## LiNbO2 in P63/mmc
evGW0 results
calculated energy band gap: 2.61 eV

## Sr2CaPd3O6 in Fmmm
HSE06 results
calculated energy band gap: 2.79 eV

## Tl2Mg(CO3)2 in R-3m
HSE06 results
calculated energy band gap: 4.71 eV

## KCdAs in P4/nmm
an optimally tuned hybrid with spin-orbit coupling results
calculated energy band gap: 0.85 eV

## MnWN2 in Pbcm
r2SCAN results
calculated energy band gap: 0.59 eV

## Sr24Nb15TeO64 in R3m
HSE06 results
calculated energy band gap: 2.14 eV

## DyClF2 in Cmcm
HSE06 results
remark: 4f levels left out
calculated energy band gap: 6.64 eV

## Mg2In2Te5 in P-3m1
r2SCANh results
calculated energy band gap: 1.29 eV

## TlHoTe2 in R-3m
HSE06 results
remark: 4f levels left out
calculated energy band gap: 0.96 eV

## Cu8InGa7O16 in C2/m
r2SCANh results
calculated energy band gap: 2.04 eV

## CsDyZnTe3 in Cmcm
HSE06 results
remark: 4f levels left out
calculated energy band gap: 2.06 eV
observed: band gap = 2.12 eV (orthorhombic, approximate)

## CaZrN2 in R-3m
HSE06 results
calculated energy band gap: 1.40 eV

## Zr6CO2 in P-31m
r2SCAN+rVV10 results
calculated energy band gap: 0.00 eV

## stannite CuZn2InSe4
DD-r2SCANH with spin-orbit coupling results
calculated energy band gap: 1.42 eV

## Ba2TeO5 in C2/c
r2SCANh results
calculated energy band gap: 4.28 eV

## AuGaTe in P-3m1
r2SCAN results
calculated energy band gap: 0.70 eV